KLi2P (R-3m) was studied in PET-OMAD-S+D3(BJ) (machine-learned potential) (remark: doubtful), where its average κ<sub>L</sub> at room temperature equals 3.253 W/m·K, its in-plane (⊥ c) lattice thermal conductivity at room temperature equals 4.086 W/m·K, its lattice thermal conductivity in the c direction at room temperature equals 1.589 W/m·K and its κ<sub>l</sub>,avg (300 K, no isotope scattering) equals 3.314 W/m·K. KMnSe2 (I-4m2) was studied in HISS (remark: doubtful: it relaxed to a cell whose proportions differ from the given one's by over 8%), where its lowest zone-centre optic mode frequency (negative when imaginary) equals -26.82 cm^-1.